First-principles data

Q: What does HSE06-D3(BJ)//r2SCAN+rVV10 with a ωB97M-V cluster correction give for the reaction O-SiH(NMe2)2* + OH → O-Si(NMe2)2* + H2O (hydrogen abstraction by a radical; following O-H* + SiH(NMe2)3 → O-SiH(NMe2)2* + HNMe2; the grafted Si is bonded to one O of the surface) on α-cristobalite SiO2(101) with 4.9 single silanols per nm² (1.63 nm² cell) (remark: not checked against measurements; no saddle was found)?
A: The overall barrier (largest rise from any state to a later one, desorption included) is 0.18 eV.

Task: estimate the r2SCAN+rVV10 on rescaled rev-vdW-DF2 geometries result for inward diffusion of H at the stepped Mo(321) surface (the most weakly bound atom of an adsorbed layer of 10.8 H atoms/nm² (6 per cell), with the others left on the surface, from its most stable site on the surface to that up to 2.15 Å deep) (remark: not checked against measurements; a lower route may have been missed).
Answer: overall barrier (without zero-point energy) 1.38 eV